[r2SCAN+rVV10] Cs2MnTiSe4 [No. 70], 300 K: cubic forces at classical thermal displacements percent of harmonic = 20, four phonon percent of heat carrying phonons scattering = 16, tunnelling percent of conductivity = 17
[r2SCAN+rVV10] AuSbTe [No. 15]: mean phonon frequency (Au) = 85 cm-1, mean phonon frequency (Sb) = 116 cm-1, mean phonon frequency (Te) = 109 cm-1
[r2SCAN with spin–orbit coupling] triclinic RhBi2 (remark: The undoped crystal's own electrons and holes change the coefficient by 10 μV/K or more up to 10²¹ per cm³ at 300 K, up to 10²¹ at 600 K and up to 10²¹ at 900 K, and the second set's often at heavier doping and lower temperature too. Those values hang on the overlap, and on giving electrons and holes the same relaxation time. HSE06 gives these bands no gap): undoped conductivity over relaxation time (third, 300 K) = 25 ×10¹⁸ per Ω m s, undoped conductivity over relaxation time (third, 600 K) = 30 ×10¹⁸ per Ω m s, undoped conductivity over relaxation time (third, 900 K) = 37 ×10¹⁸ per Ω m s
[r2SCAN+rVV10] C3H5AgOS2 [No. 14]: rms displacement at 298 K (S, a) = 0.160 Å, rms displacement at 298 K (S, b) = 0.130 Å, rms displacement at 298 K (S, c) = 0.158 Å
[r2SCAN with spin–orbit coupling] CuScS2 [No. 156], hole transport (remark: The undoped crystal's own electrons and holes change the coefficient by 10 μV/K or more up to 10¹⁸ per cm³ at 900 K, and the second set's often at heavier doping and lower temperature too. Those values hang on the gap, and on giving electrons and holes the same relaxation time. r2SCAN usually makes a gap too narrow. HSE06 gives these bands a gap of 1.89 eV): highest power factor over relaxation time (with a coefficient of at least 100 microvolt per K, 300 K) = 12 ×10¹⁰ W/(m K² s)
[HSE06 with spin–orbit coupling] GaAlP2 [No. 115], hole transport: Seebeck coefficient at 600 K (doping 1e+18 per cm³) = 652 μV/K, Seebeck coefficient at 600 K (doping 1e+19 per cm³) = 454 μV/K, Seebeck coefficient at 600 K (doping 1e+20 per cm³) = 262 μV/K, Seebeck coefficient at 600 K (doping 1e+21 per cm³) = 98 μV/K
[HSE06 with spin–orbit coupling] Ag2ZnSnTe2S2 [Fmm2], electrons: Seebeck coefficient at 300 K (doping 1e+18 per cm³) = -234 μV/K, Seebeck coefficient at 300 K (doping 1e+19 per cm³) = -83 μV/K, Seebeck coefficient at 300 K (doping 1e+20 per cm³) = -47 μV/K
[r2SCAN with spin–orbit coupling] Ge4Se3S [No. 2] (remark: The undoped crystal's own electrons and holes change the coefficient by 10 μV/K or more up to 10¹⁸ per cm³ at 900 K, and the second set's often at heavier doping and lower temperature too. Those values hang on the gap, and on giving electrons and holes the same relaxation time. r2SCAN usually makes a gap too narrow. HSE06 gives these bands a gap of 1.43 eV): undoped conductivity over relaxation time (600 K) = 0.00019 ×10¹⁸ per Ω m s, undoped conductivity over relaxation time (900 K) = 0.014 ×10¹⁸ per Ω m s
[r2SCAN+rVV10] Ag(C4H4N2)(NO2) [No. 15]: highest phonon frequency = 3195 cm-1, mean phonon frequency = 935 cm-1, Debye temperature of the mean phonon frequency = 1794 K, widest phonon gap = 1549 cm-1, zero point energy = 174.0 meV/atom, isochoric specific heat at 298 K = 0.688 J/(g K)
[r2SCAN+rVV10] CsBeCrSe3 [Cmcm], at 300 K: frequency below which heat is carried (50%) = 58 cm-1, frequency below which heat is carried (90%) = 149 cm-1
[r2SCAN+rVV10 and r2SCAN] InSbS [No. 12]: electron Frohlich coupling = 0.292, electron polaron binding = 9.3 meV, electron polaron mass = 0.21 m_e, hole Frohlich coupling = 0.644, hole polaron binding = 21 meV, hole polaron mass = 0.75 m_e
[r2SCAN with spin–orbit coupling] AgCu2PS4 [No. 31], n-type conduction: Seebeck coefficient at 300 K (doping 1e+18 per cm³) = -327 μV/K, Seebeck coefficient at 300 K (doping 1e+19 per cm³) = -154 μV/K, Seebeck coefficient at 300 K (doping 1e+20 per cm³) = -109 μV/K, Seebeck coefficient at 300 K (doping 1e+21 per cm³) = -61 μV/K